Computed values

(101) surface of α-cristobalite SiO2 with a single-silanol density of 4.9 nm⁻², O atom (in C8H21HfN2O2; bonded to H and C; accepting 2 H bonds from O, donating an H bond to O) of the adsorbed product of the step O-Hf(NEtMe)3* + glycol → O-Hf(NEtMe)2(OCH2CH2OH)* + HNEtMe (earlier: Hf(NEtMe)4 binds at O-H and loses NEtMe as HNEtMe), areal coverage of 0.61 per square nanometer by HSE06 ΔSCF on r2SCAN+rVV10 geometries (remark: not checked against measurements; the product may have lower forms) → core-level O 1s binding-energy shift (relative to O bonded to H and C in gaseous glycol, the mean over its unlike such atoms) 0.20 eV
Mn-substituted Σ5 (310)[001] STGB (Ru site) of CsCl-type RuAl, number of solute atoms per unit GB area = 1.18 nm⁻² by RPBE (remark: not checked against measurements) → E_seg (best site, relative to the matching site in bulk RuAl, negative if bound) -0.34 eV